Computed values

| compound | symmetry | functional | energy of formation [eV/atom] | lab value |
|---|---|---|---|---|
| Ba2Rh2Al | Immm | r2SCAN meta-GGA | -0.44 | - |
| RbCa3FeTa3O13 | P21 | r2SCAN meta-GGA | -2.96 | - |
| Ni2Ge2P | No. 11 | DFT (PBEsol) | -0.33 | - |
| Ti5V7O28 | No. 146 | r²SCAN+U | -2.61 | - |
| KCaVO4 | No. 62 | r2SCAN meta-GGA | -2.85 | - |
| Ag3BiSe4 | No. 12 | r²SCAN+rVV10 | -0.19 | - |
| TiV2Au2C2 | No. 166 | r2SCAN meta-GGA | -0.55 | - |
| V2O5 | No. 129 | r²SCAN+U+rVV10 | -2.24 | V2O5 (Pmmn): formation enthalpy -1551.3 kJ/mol (298 K) |
| In2SeS2 | No. 160 | r2SCAN meta-GGA | -0.72 | - |
| Ag16Sn7MoSe8S15Cl | No. 1 | r²SCAN+rVV10 | -0.28 | - |
| Pd5Pt3As16 | No. 148 | r2SCAN meta-GGA | -0.44 | - |
| Cd4AuAl(BF4)4F12 | P-1 | r²SCAN+rVV10 | -2.65 | - |
| TaTe2 | No. 12 | r²SCAN+D4 | -0.43 | - |
| KSc9Mg9B30 | No. 157 | DFT-LDA | -0.53 | - |
| BaY2GeO3N2 | No. 69 | PBE0 | -2.16 | - |
| Bi(TeO3)I | No. 62 | r²SCAN+D4 | -1.06 | - |